Simulation summary

Calculations on a surface Hf atom (bonded to 6 O and H; 1.0 Å below the adsorbate-free surface's top heavy atom) beside reacted SiH4 (split into SiH3 (on Hf and O) and H (on Hf)) on bare m-HfO$_2$(001) surface (coverage 0.95 × 10¹⁴ cm⁻²) with r2SCAN ΔSCF on r2SCAN+rVV10 geometries (remark: its lab check passed, but had no case like this; the surface is metastable, as it has a lower form; its calibration, in a metal, may not carry over; other products may be lower; less sure for a transition metal in a compound) yield a Hf 4f7/2 binding energy (referenced to the vacuum level of the adsorbate-free surface, calibrated to one measured line) of 21.90 eV.